Simulation summary

r2SCAN+rVV10 gives MoCl5(ads) on clean Mo(110) (molecularly adsorbed at 0.89 per nm²) (remark: at best metastable, as a reacted form is lower in r2SCAN+rVV10) a shortest adsorbate–surface Cl–Mo distance of 2.41 angstrom, a shortest bond length between adsorbate Mo and surface Mo of 2.58 angstrom and a largest Mo-Cl bond length change upon adsorption of 0.359 angstrom.